compound  symmetry  system  functional  largest spin moment on one atom [μB]  energy relative to the unstrained cell [meV/atom]  uniaxial stress, positive in tension [GPa]
ordered Cr2S1.5Se1.5  R3  +1.6% uniaxial strain along [0001]  DFT (PBEsol)  2.592  0.923  1.171